| compound | case | method | hafnium–iodine distance for the bond that the reaction cleaves [Å] | Hf–I Mayer BO (bond cleaved in the reaction) | indium–carbon distance for the bond that the reaction cleaves [Å] | In–C Mayer BO (bond cleaved in the reaction) | r(Hf–C) for the bond made in the reaction [Å] | Mayer bond order of the Hf–C bond formed in the reaction |
|---|---|---|---|---|---|---|---|---|
| reactant adduct in the vapor-phase ligand-exchange step HfI4 + In(CH3)3 → Hf(CH3)I3 + In(CH3)2I | calculated as a singlet | ωB97X-D3(BJ) | 2.87 | 0.70 | 2.21 | 0.74 | 2.67 | 0.37 |